| crystal | symmetry | system | method | remark | ΔE_sub [eV] |
|---|---|---|---|---|---|
| BaH₄O₂I₂ | C2/c | tellurium substituting for iodine, substituted fraction x = 1/8 | HSE06 | - | 2.2 |
| Sr₂TeI₂ | P3̄m1 | selenium substituting for tellurium, substituted fraction x = 1/7 | PET-OMat-S+D3(BJ) (machine-learned potential) | - | -0.6 |
| Ba₂Nb₂O₇ | Cmc2₁ | tin substituting for niobium (6-fold site), substituted fraction x = 1/8 | PET-OMat-S (machine-learned potential) | - | 5.2 |
| MgFeF₄ | C2/c | chlorine substituting for fluorine (next to 1 Fe and 2 Mg), substituted fraction x = 1/16 | r²SCAN | - | 2.9 |
| LaNi₂In | Pmma | mercury substituting for indium, substituted fraction x = 1/8 | r2SCAN+rVV10 | - | 0.2 |
| Y₃Ag₃Al₈ | C2/m | germanium substituting for aluminum (5-fold site), substituted fraction x = 1/16 | r²SCAN | - | 0.2 |
| layered perovskite Sr2RuO4 | I4/mmm | Na substituting for Sr, 1 in 10 | GGA-PBEsol | - | 2.9 |
| GeAs₂Te₄ | R3̄m | chlorine substituting for germanium, substituted fraction x = 1/4 | mBEEF | doubtful: it includes the strain energy of another functional's geometry | 0.5 |
| tetragonal Gd₂Mo₃O₁₂ | - | vanadium substituting for molybdenum (site 1 of 2), substituted fraction x = 1/6 | r²SCAN | - | 1.4 |
| Be₂Zn₃SSe₄ | I4̄m2 | phosphorus substituting for sulfur, substituted fraction x = 1/5 | r²SCAN | - | 2.7 |
| SC16 GaAs | - | scandium substituting for gallium, substituted fraction x = 1/16 | optB88-vdW | doubtful: it includes the strain energy of another functional's geometry | -1.3 |
| Al₆P₂As₃Sb | P3m1 | tellurium substituting for arsenic (site 3 of 3), substituted fraction x = 1/12 | PET-OMAD-S (machine-learned potential) | - | 0.4 |
| Cs₄RbCuO₂Se | P4/mmm | potassium substituting for rubidium, substituted fraction x = 1/4 | GGA-PBEsol | - | 0.0 |
| Y₈Ge₅Te | I4̄ | silicon substituting for germanium (site 1 of 2), substituted fraction x = 1/10 | GGA-PBEsol | - | 0.3 |
| V₂Rh₉Al | P4/mmm | indium substituting for aluminum, substituted fraction x = 1/4 | GGA-PBEsol | - | 1.3 |
| CdI2-type HfTe₂ | - | platinum substituting for hafnium, substituted fraction x = 1/9 | r²SCAN | doubtful: it includes the strain energy of another functional's geometry | 2.5 |
| 9R-BaRuO₃ | R3̄m | rubidium substituting for barium (site 2 of 2), substituted fraction x = 1/6 | GGA-PBEsol | - | 2.9 |
| Si₂C | I4̄m2 | arsenic substituting for silicon (next to 4 C), substituted fraction x = 1/20 | r2SCAN+SOC | - | 3.0 |
| Sr₂CaPt₇Al₂ | C2/m | germanium substituting for aluminum, substituted fraction x = 1/6 | GGA-PBEsol | - | 0.7 |
| Ag₂FeSnSe₄ | Pmn2₁ | lead substituting for tin, substituted fraction x = 1/4 | GGA-PBEsol | doubtful: it includes the strain energy of another functional's geometry | 0.0 |
| ordered Ta₀.₅Nb₀.₅Ru₃ | I4/mmm | lead substituting for tantalum, substituted fraction x = 1/4 | HSE06 | - | 3.2 |
| K₅CoSeO₂ | P4/mmm | arsenic substituting for selenium, substituted fraction x = 1/4 | GGA-PBEsol | - | 2.4 |
| stannite Ag₂ZnSnS₄ | - | mercury substituting for silver, substituted fraction x = 1/8 | GGA-PBEsol | - | 0.4 |
| alpha-TiAu | - | aluminum substituting for titanium, substituted fraction x = 1/16 | HSE06 | - | 0.3 |